formula	space group	case	theory	remark	result
YbFe2Ge2	I4/mmm	ferromagnetic (001) planes stacked antiferromagnetically	r²SCAN+rVV10	-	highest spin magnetic moment among all atomic sites 2.668 Bohr magnetons; energy relative to the ferromagnetically initialized state 5.68 meV per Fe atom
Rb2UBr6	Fm-3m	-	PBEsol	-	highest spin magnetic moment among all atomic sites 1.924 Bohr magnetons
HNiOF	R3m	spins up-up-down-down	PBEsol	-	highest spin magnetic moment among all atomic sites 1.557 Bohr magnetons; energy relative to the FM-initialized state 4.653 meV per Ni atom
C4H12Br4CuN2	C2/c	at 3 GPa	LDA	-	highest spin magnetic moment among all atomic sites 0.401 Bohr magnetons
Rb3MnFe2F9	P4/mmm	-	PBE+U	-	highest spin magnetic moment among all atomic sites 4.680 Bohr magnetons
PbNiC2O6	R-3m	P = 2.5 GPa	vdW-DF2	-	highest spin magnetic moment among all atomic sites 1.645 Bohr magnetons
β-O	R-3m	+2% biaxial strain in the (0001) plane, other dimensions held	r²SCAN+D3(BJ)	-	highest spin magnetic moment among all atomic sites 0.661 Bohr magnetons; energy difference ΔE with respect to the unstrained lattice 0.358 meV/atom; half-trace of the in-plane stress tensor (compression negative) 0.145 GPa
PuPt2	Fd-3m	-	optB86b-vdW+SOC	-	highest spin magnetic moment among all atomic sites 4.677 Bohr magnetons; maximum absolute local orbital moment 2.576 Bohr magnetons
Mg2CrTaN4	P2/m	-0.75% [100] uniaxial strain	PBEsol	-	highest spin magnetic moment among all atomic sites 2.397 Bohr magnetons; energy difference ΔE with respect to the unstrained lattice 0.757 meV/atom; stress along the uniaxial loading direction (positive for tension) -3.132 GPa
AgCo4	I4/m	on the lattice of RhCo4	PBEsol	-	highest spin magnetic moment among all atomic sites 1.604 Bohr magnetons
ZnIrF6	R-3	-	HSE06	-	highest spin magnetic moment among all atomic sites 0.796 Bohr magnetons
inverse Heusler Mn2CoAl	-	-	r2SCAN	-	highest spin magnetic moment among all atomic sites 3.536 Bohr magnetons
C10H14FeN4O12	P-1	-	B1WC	-	highest spin magnetic moment among all atomic sites 3.701 Bohr magnetons
KRuO3	P2_1/c	-	HSE06	doubtful	highest spin magnetic moment among all atomic sites 0.649 Bohr magnetons
Ba6Ni5O15	R32	+2% equibiaxial strain in (10-10)	r2SCAN	-	highest spin magnetic moment among all atomic sites 1.619 Bohr magnetons; half-trace of the in-plane stress tensor (compression negative) 4.129 GPa
MnIn2S2Se2	C2	spins parallel	HSE03	-	highest spin magnetic moment among all atomic sites 4.418 Bohr magnetons
Mg2NiO3	Immm	-	PBEsol	-	highest spin magnetic moment among all atomic sites 1.418 Bohr magnetons
RuF2Br2	Cmmm	-	PBEsol	not the ground state	highest spin magnetic moment among all atomic sites 1.541 Bohr magnetons
H4CoO2F2	C2/m	-	BEEF-vdW	-	highest spin magnetic moment among all atomic sites 2.698 Bohr magnetons
CaMnSb2	P4/nmm	-	LAK	-	highest spin magnetic moment among all atomic sites 4.115 Bohr magnetons
VMoCl6	R-3	-	HSE06	-	highest spin magnetic moment among all atomic sites 2.516 Bohr magnetons
BaSrCo4O8	P-3	-	PBEsol+SOC	-	highest spin magnetic moment among all atomic sites 2.080 Bohr magnetons; maximum absolute local orbital moment 0.093 Bohr magnetons
CrSeBr (chromium selenide bromide)	C2/m	uud state	HSE12	-	highest spin magnetic moment among all atomic sites 3.068 Bohr magnetons; energy relative to the ferromagnetically initialized state 72.96 meV per Cr atom
V2Pt2Se5Te3	P3m1	ferromagnetic configuration	HSE12s	-	highest spin magnetic moment among all atomic sites 2.235 Bohr magnetons